r2SCAN gives a LaCrTeO₆(10-12) slab [P-31c] a surface energy of 1.16 J/m2.

r2SCAN predicts that a NdRuSi₂(001) slab [P2₁/m] has a surface energy of 1.46 J/m2.

r2SCAN gives the (01-11) surface of Pt4CuB2 [P-3m1] a surface energy of 1.18 J/m2.

r2SCAN gives a Mg₂TiSn₂Se₈(011) slab [P2₁2₁2₁] a surface energy of 0.33 J/m2.

r2SCAN predicts that a CsRbF₂(101) slab [Pnma] has a surface energy of 0.27 J/m2.

r2SCAN+rVV10 predicts that a Li₃Sb(OH)₆Cl₂(10-10) slab [P6₃mc] has a surface energy of 0.38 J/m2.

r2SCAN+rVV10 predicts that the (311) surface of magnesium indium selenide (MgIn₂Se₄) [Fd-3m] has a surface energy of 0.60 J/m2.

r2SCAN predicts that a FeGaB(010) slab [Cmcm] has a surface energy of 0.59 J/m2.